First-principles data

Task: estimate the r²SCAN+rVV10 result for initially clean NiAl(110) after adsorption of 1.1 F atoms per nm² (A = 0.92 nm² per surface cell) (remark: from a provisional projection).
Answer: ⟨ICOHP⟩ of intact Al–Ni back bonds, before modification, surface Al sites taking up 1 added F -1.42 eV and mean ICOHP of remaining aluminum–nickel back bonds after the modification at surface Al attached to 1 added F -1.27 eV